DFT results

compound; case; method; energy of substitution [eV]
211 MAX phase AlNb2C; Br_C center, 1 out of 8; HSE06; 6.01